LDA run on SrMgAl3 (I-4m2) finished: calculated band gap = 0.00 eV